clean (110) surface of tungsten, intact adsorbed Si2H6, coverage 0.88 per nm² by r2SCAN on r2SCAN+rVV10 geometries (remark: partly dissociated, with a bond stretched by over 18%; at best metastable, as a reacted form is lower) -> electron work function (EWF) with adsorbate 4.56 eV
bare Ti(0001), reacted MeOH (split into CH3O (on Ti) and H (on Ti)), coverage 0.84 per nm² by r2SCAN on r2SCAN+rVV10 geometries (remark: other products may be lower) -> electron work function (EWF) with adsorbate 4.07 eV
clean (0001) surface of cobalt, adsorbed product of the step OH* → O* + H* (earlier: OH is adsorbed alone), coverage 1.19 per nm² by r2SCAN on r2SCAN+rVV10 geometries (remark: the product may have lower forms) -> electron work function (EWF) with adsorbate 5.19 eV
clean (110) surface of tantalum, reacted WF6 (split into F4W (on Ta) and 2 × F (on Ta)), coverage 0.81 per nm² by r2SCAN on r2SCAN+rVV10 geometries (remark: other products may be lower) -> electron work function (EWF) with adsorbate 4.78 eV
bare Cu(111), adsorbed product of the step ZnEt* → Zn* + Et* (earlier: ZnEt2 dissociates at its bond to Et), coverage 1.14 per nm² by r2SCAN on r2SCAN+rVV10 geometries (remark: the product may have lower forms) -> electron work function (EWF) with adsorbate 3.89 eV
bare TiN(100) surface, adsorbed product of the step Si2Cl6 → SiCl3* + SiCl3* (SiCl3 = trichlorosilyl), coverage 0.86 per nm² by r2SCAN on r2SCAN+rVV10 geometries (remark: the product may have lower forms) -> electron work function (EWF) with adsorbate 4.51 eV
bare Ru(0001), intact adsorbed tBuOH, coverage 0.99 per nm² by r2SCAN on r2SCAN+rVV10 geometries -> electron work function (EWF) with adsorbate 3.83 eV
bare CoSi2(111), ending in a Si-Co-Si trilayer, reacted NbCl5 (split into Cl3Nb (on Co and Si) and 2 × Cl (on Si)), coverage 0.91 per nm² by r2SCAN on r2SCAN+rVV10 geometries (remark: other products may be lower) -> electron work function (EWF) with adsorbate 5.56 eV
clean (111) surface of palladium, intact adsorbed HfCl4, coverage 0.95 per nm² by r2SCAN on r2SCAN+rVV10 geometries -> electron work function (EWF) with adsorbate 5.86 eV